Simulation summary

## missing oxygen atom near the interface of o-Hf0.5Zr0.5O2(100) on a-Al2O3, 0.0 Å into the amorphous Al2O3 from interface 1, total charge 0, reaction: among the atoms of the O vacancy + H2, a step that breaks Al-H and Al-H and forms Zr-H and Hf-H
DFT (r2SCAN) results
remark: one path at one site in one model; the products have a lower arrangement; not checked against measurements
reaction energy ΔEr (EFS − EIS): 0.13 eV

## Nb_4 cluster adsorbed on W(110), energetically preferred 3D or upright adsorption geometry
r²SCAN+rVV10 results
shortest Nb-Nb internuclear distance in the cluster: 2.38 Å
nearest-neighbor distance to a surface W atom: 2.65 Å
Q_Bader of the cluster: 1.02 e
Σm_Hirshfeld over the cluster atoms (spin only): 0.0 μB
adhesion energy from a single-point free-cluster reference at the supported geometry (positive if bound): 14.07 eV

## Si(001)/Si2N2O system, Si dangling bond (backed by three Si, a centre of the Pb family) near the interface, 0.8 Å into the Si from interface 1, total charge 0, reaction: Si-H + HF → Si-F + H2
RPBE results
remark: one path at one site in one model; an end point may not be fully relaxed; not checked against measurements
energy of the initial state with respect to a lone neutral passivated site and a free HF molecule: 1.21 eV
transition-state energy relative to the isolated neutral passivated site and gas-phase HF: 1.41 eV
energy of the final state with respect to the neutral passivated site alone and a free HF molecule: 0.39 eV
total-energy change from separated reactants to separated products: -0.61 eV

## bixbyite In2O3 in Ia-3, Ir at the In position, ground-state configuration in each charge state
hybrid DFT (HSE06) results
remark: not checked against measurements
relaxation volume of the defect with charge 0: -5.7 Å3
strain derivative of the formation energy in charge state 0 under tensile biaxial strain in the (001) plane: 62 meV/%
minimum ∂E_form/∂ε over orientations, uniaxial tension along [110] with lateral relaxation, charge state 0: 11 meV/%
dE_f/dε for uniaxial stress ∥ [110] (ε > 0 in tension, q = 0, max. over orientations): 31 meV/%

## the gas-phase dissociation ReO2Cl⁺ → ReOCl⁺ + O
ωB97M-V//ωB97X-D3(BJ) results
remark: not checked against measurements
dissociation energy at 0 K: 5.76 eV

## Ta in place of one Co atom 4.1 Å below the Al/Co-terminated CoAl(110) surface
rev-vdW-DF2 results
remark: this method missed its lab check on pure metals; run without spin, though it may be magnetic
E_sub (Ta from Ta(s), Co to FM Co(s)): 2.85 eV

## amorphous Si3N4 surface with 4.3 F atoms and 4.3 NH groups per nm², reaction N-H* + MoF6 → N-MoF5* + HF, supercell area 1.16 nm², p_gas = 10 Pa
transition-state theory on r²SCAN+rVV10 results
remark: this method missed its lab check on sticking probabilities; its edge-sharing tetrahedra may be unusually reactive; one patch of a glass that a learned potential made; the slab has a lower form; with estimated vibrations
base-10 logarithm of the per-site net rate in s⁻¹ at 150 °C, assuming no competing reactions: -4.9
base-10 logarithm of the per-site net rate in s⁻¹ at 250 °C, assuming no competing reactions: -4.0
base-10 logarithm of the per-site net rate in s⁻¹ at 350 °C, assuming no competing reactions: -3.4
base-10 logarithm of the per-site net rate in s⁻¹ at 450 °C, assuming no competing reactions: -2.9

## clean a-InGaZnO4 slab, Ta atom (bonded to 5 N, and to O of the surface) of intact adsorbed Ta(NMe2)5, adsorbed at a surface density of 0.86 × 10¹⁴ per cm²
HSE06 ΔSCF on r²SCAN+rVV10 geometries results
remark: its lab check passed, but had no case like this; one small patch, and a learned potential made the glass; partly dissociated, with a bond stretched by over 18%; its calibration, in a metal, may not carry over; at best metastable, as a reacted form is lower; a bond of the surface opens; less sure for a transition metal in a compound
tantalum 4f7/2 ionisation energy referred to the adsorbate-free surface's vacuum level after calibration against a single measured line: 30.69 eV